First-principles data

Calculations on monoclinic In2Al2N3P in Cm (+0.5% uniaxial strain along [001]) with DFT-r2SCAN (remark: without LO-TO splitting) yield an ω_max(Γ) of 685 cm-1.